non-crystalline In-Zn oxide of metal composition In:Zn = 1:2, O atom (bonded to 2 In and 2 Zn; 3.79 Å from the defect) at two interstitial H from a split H2 (charge 0; as one H on metal and a hydroxyl; the metals nearest to either H are Zn at 1.6 Å, Zn at 2.4 Å, Zn at 2.4 Å, Zn at 2.5 Å and In at 2.6 Å) by r2SCAN (remark: not checked against measurements; a learned potential made the glass; with the core hole its sign may differ) → initial-state oxygen 1s core-electron binding energy minus its mean value in the film without defects 0.17 eV, defect-induced initial-state shift in the O 1s binding energy of the same atom 0.08 eV
non-crystalline In-Ga oxide of metal composition In:Ga = 2:1, O atom (bonded to 3 In and 1 Ga; 3.23 Å from the defect) at an O vacancy (charge 0; the missing O was bonded to 2 In and 2 Ga; nearest metals Ga at 1.6 Å, In at 2.1 Å, Ga at 2.2 Å, In at 2.4 Å and Ga at 3.4 Å) by r2SCAN (remark: not checked against measurements; a learned potential made the glass; the structure isn't a minimum in HSE06; with the core hole its sign may differ) → initial-state oxygen 1s core-electron binding energy minus its mean value in the film without defects 0.07 eV, defect-induced initial-state shift in the O 1s binding energy of the same atom 0.10 eV
a-InGaZnO₄ model prepared by cooling at 270 K/ps, O atom (bonded to 1 In, 2 Ga and 1 Zn; to 2 In and 1 Ga without the defect; 2.57 Å from the defect) at an O vacancy with one H 3.6 Å away (charge -1; as H on metal; the missing O was bonded to 2 In and 1 Ga; the metals nearest to the vacant site are Zn at 1.5 Å, In at 1.9 Å, Zn at 2.1 Å, Zn at 2.6 Å and Ga at 3.0 Å) by r2SCAN (remark: not checked against measurements; a learned potential made the glass; metals trap two of the electrons, and in HSE06 such forms are almost never as stable as charge +1; includes a lasting rearrangement of the glass; without the cell's charged background, about 0.2 eV higher per unit of positive charge; with the core hole its sign may differ) → initial-state oxygen 1s core-electron binding energy minus its mean value in the film without defects 0.29 eV, defect-induced initial-state shift in the O 1s binding energy of the same atom -0.02 eV
amorphous mixed oxide of indium, gallium and zinc in the atomic proportions 3:2:1, O atom (bonded to 2 In and 2 Ga; 3.44 Å from the defect) at an O vacancy (charge 0; the missing O was bonded to 2 In, 1 Ga and 1 Zn; nearest metals Zn at 1.5 Å, Ga at 1.7 Å, In at 2.2 Å, In at 2.7 Å and In at 3.2 Å) by r2SCAN (remark: not checked against measurements; a learned potential made the glass; with the core hole its sign may differ) → initial-state oxygen 1s core-electron binding energy minus its mean value in the film without defects 0.60 eV, defect-induced initial-state shift in the O 1s binding energy of the same atom 0.00 eV